| formula | space group | system | theory | remark | result |
|---|---|---|---|---|---|
| Ru2Ta3 | R-3m | with the lattice vectors of Mo3Ru2 | DFT-r2SCAN | - | density of states within about 0.2 eV of the Fermi level 1.148 states/eV per atom |
| WC-type MoC | - | under uniaxial strain of -1% in the [1-100] direction | SCAN | - | density of states within about 0.2 eV of the Fermi level 0.195 states/eV per atom; mean Fermi velocity 5.817 10⁵ m/s; energy relative to the unstrained cell 1.666 meV/atom; uniaxial stress, positive in tension -5.920 GPa |
| Ni2GeSi | Pmc21 | - | DFT-PBEsol | doubtful: the k-mesh, or the interpolation on it, may be too coarse | density of states within about 0.2 eV of the Fermi level 0.279 states/eV per atom |
| Ca2In | P-62m | - | WC | doubtful | density of states within about 0.2 eV of the Fermi level 0.574 states/eV per atom |
| PbIrBa | P4/nmm | at a pressure of 4 GPa | DFT-r2SCAN | - | density of states within about 0.2 eV of the Fermi level 0.684 states/eV per atom |
| PtIrBaO6 | P312 | (0001) biaxial strain, ε = +1% | OFR2 | - | density of states within about 0.2 eV of the Fermi level 0.440 states/eV per atom; spin polarisation near the Fermi level -5.55 %; largest spin moment on one atom 1.102 μB; energy relative to the unstrained cell 2.060 meV/atom; mean in-plane stress, positive in tension 1.968 GPa |
| Ca2ZrS2Se2 | I4/mmm | at 2 GPa | DFT (LDA) | - | density of states within about 0.2 eV of the Fermi level 0.105 states/eV per atom |
| PtIr7 | Fmm2 | under uniaxial strain of -3% in the [001] direction | DFT (LDA) | - | density of states within about 0.2 eV of the Fermi level 1.224 states/eV per atom |
| Au3Sr4Sb | I4/mmm | (001) biaxial strain, ε = -2% | BLYP | - | density of states within about 0.2 eV of the Fermi level 0.576 states/eV per atom |
| Hf2CoAl3 | Cmmm | on the lattice of Ti2CoAl3 | SOGGA11 | - | density of states within about 0.2 eV of the Fermi level 0.802 states/eV per atom |
| BSe | Fm-3m | - | v2-sregTM | - | density of states within about 0.2 eV of the Fermi level 0.256 states/eV per atom; mean Fermi velocity 14.88 10⁵ m/s |
| Ti2Fe | I4/mmm | +1.5% biaxial strain in the (110) plane, other dimensions held | SCAN+rVV10 | - | density of states within about 0.2 eV of the Fermi level 1.134 states/eV per atom; mean Fermi velocity 2.508 10⁵ m/s |
| InMoTiC | P6_3mc | - | DFT-r2SCAN | - | density of states within about 0.2 eV of the Fermi level 0.395 states/eV per atom |
| Rh3Cu2 | R-3m | - | DFT-PBEsol | - | density of states within about 0.2 eV of the Fermi level 1.045 states/eV per atom |
| InSn4AuSb4 | P2 | - | MGGAC | - | density of states within about 0.2 eV of the Fermi level 0.460 states/eV per atom |
| AlAu6 | R-3 | - | mBEEF | - | density of states within about 0.2 eV of the Fermi level 0.279 states/eV per atom |
| Cu2SnBaP2 | P-3m1 | - | DFT-HSE06 | - | density of states within about 0.2 eV of the Fermi level 0.156 states/eV per atom |
| Cu2CoGeTe4 | I-42m | - | DFT-PBEsol | not the ground state | density of states within about 0.2 eV of the Fermi level 0.661 states/eV per atom; spin polarisation near the Fermi level -25.72 %; largest spin moment on one atom 1.250 μB |
| hexagonal WC | P-6m2 | -3% uniaxial strain along [11-20] | SOGGA | - | density of states within about 0.2 eV of the Fermi level 0.134 states/eV per atom; energy relative to the unstrained cell 20.25 meV/atom; uniaxial stress, positive in tension -21.83 GPa |
| Ni3Sn-type InNi3 | - | - | DFT-r2SCAN | - | density of states within about 0.2 eV of the Fermi level 0.845 states/eV per atom; spin polarisation near the Fermi level -60.40 %; largest spin moment on one atom 0.323 μB |
| WSnS2Se2 | C2/m | - | r²SCAN+rVV10 | - | density of states within about 0.2 eV of the Fermi level 0.368 states/eV per atom |
| C15 Al2U | - | - | DFT-r2SCAN | - | density of states within about 0.2 eV of the Fermi level 1.368 states/eV per atom; spin polarisation near the Fermi level 57.22 %; largest spin moment on one atom 2.535 μB |
| AgRh3Ir2 | P3m1 | - | PBEsol+SOC | - | density of states within about 0.2 eV of the Fermi level 1.264 states/eV per atom |
| InScCS | P2/m | under uniaxial strain of +1.5% in the [001] direction | DFT-PBEsol | - | density of states within about 0.2 eV of the Fermi level 0.155 states/eV per atom; energy relative to the unstrained cell 1.585 meV/atom; uniaxial stress, positive in tension 2.317 GPa |
| full-Heusler SnRu2Zr | - | - | optB86b-vdW | - | density of states within about 0.2 eV of the Fermi level 0.118 states/eV per atom; shear modulus (Hill average) 106.3 GPa; Young's modulus (Hill average) 272.1 GPa; elastic constant C11 349.2 GPa; elastic constant C12 134.6 GPa; elastic constant C44 105.6 GPa |
| AlCo4Mn2Ge | P4/mmm | - | DFT-PBEsol | - | density of states within about 0.2 eV of the Fermi level 0.403 states/eV per atom; spin polarisation near the Fermi level 93.84 %; largest spin moment on one atom 2.806 μB |
| MgZrPd2 | Fm-3m | - | DFT-PBEsol | - | density of states within about 0.2 eV of the Fermi level 0.648 states/eV per atom; mean Fermi velocity 5.095 10⁵ m/s; shear modulus (Hill average) 39.76 GPa; Young's modulus (Hill average) 108.6 GPa; elastic constant C11 169.4 GPa; elastic constant C12 118.3 GPa |
| PtCuNi | Imma | at a pressure of 4.5 GPa | DFT-r2SCAN | - | density of states within about 0.2 eV of the Fermi level 0.867 states/eV per atom; spin polarisation near the Fermi level -70.78 %; largest spin moment on one atom 0.684 μB |
| MoTaS2Se2 | R3m | - | DFT (LDA) | - | density of states within about 0.2 eV of the Fermi level 0.442 states/eV per atom |
| FePd3Cu | Cmcm | - | TM | - | density of states within about 0.2 eV of the Fermi level 0.541 states/eV per atom; spin polarisation near the Fermi level -45.71 %; largest spin moment on one atom 3.251 μB |
| NbWCoAl6 | P2 | - | DFT-r2SCAN | - | density of states within about 0.2 eV of the Fermi level 0.468 states/eV per atom |
| ordered ZnGa0.5Al0.5 | Pmma | - | optB88-vdW | - | density of states within about 0.2 eV of the Fermi level 0.297 states/eV per atom |